Calculated properties

When a surface Hf atom (bonded to 6 O, and to O of the adsorbate; 1.1 Å below the adsorbate-free surface's top heavy atom; one of 3 alike) beside the adsorbed product of the step Ti(OiPr)4 → Ti(OiPr)3* + OiPr* on bare monoclinic HfO2(-111) (coverage 0.76 per nm²) is calculated with HSE06 ΔSCF on r²SCAN+rVV10 geometries (remark: its lab check passed, but had no case like this; the product may have lower forms; less sure for a transition metal in a compound), the core-level Hf 4f7/2 binding-energy shift (relative to the substrate's own line) is -0.01 eV.